DFT results

- MgZnO2 in R-3m, (0001) in-plane biaxial strain of +2%: CHGNet 0.3.0 (machine-learned potential) V/N 10 Å³ per atom